DFT results

| compound | symmetry | method | m*_DOS,e [m₀] | lightest principal electron mass [m₀] | heaviest principal electron mass [m₀] | interband spacing to the next-higher band at the electron band edge [eV] | hole DOS mass [m₀] | mh* along the lightest direction [m₀] |
|---|---|---|---|---|---|---|---|---|
| Ac3GaO6 | Cmc21 | r²SCAN | 0.39 | 0.38 | 0.40 | 1.45 | 8.27 | 2.23 |